First-principles data

According to r2SCAN+rVV10, P6/mmm ZrB2(10-11) on Fd-3m HfMo2(111) has a W_sep of 4.65 J/m², a minimum interfacial distance of 2.21 Å and a contact potential difference (CPD) of -0.574 eV.